[PBEsol + Landauer transport] the (31-43) twin boundary in WC-type TaN (remark: the same calculation in r2SCAN missed its lab check on pure metals' clean boundaries; a lower structure may exist; sensitive to the cell, as the crystal has few channels): Sharvin-corrected specific resistance = 70.3 fΩ m², average probability of electron reflection = 74.5 %, Landauer conductance per unit cross-sectional area = 0.01060 ×10¹⁵ S/m²
[LAK + Landauer transport] Σ3 (55-1)/(117)[1-10] asymmetric tilt grain boundary in CsCl-type IrAl (remark: the same calculation in r2SCAN missed its lab check on pure metals' clean boundaries; a lower structure may exist; may not be converged): Sharvin-corrected specific resistance = 10.9 fΩ m², mean reflection coefficient for electrons arriving from the (55-1) grain = 75.2 %, mean reflection coefficient for electrons arriving from the (117) grain = 76.0 %, Landauer conductance per unit cross-sectional area = 0.06962 ×10¹⁵ S/m²
[LAK + Landauer transport] Si-rich antiphase boundary on (0 0 1) with displacement vector 1/3[0 0 1] in C11b WSi2 (remark: the same calculation in r2SCAN missed its lab check on pure metals' clean boundaries; sensitive to the cell, as the crystal has few channels): Sharvin-corrected specific resistance = 2.80 fΩ m², average probability of electron reflection = 26.2 %, Landauer conductance per unit cross-sectional area = 0.09362 ×10¹⁵ S/m²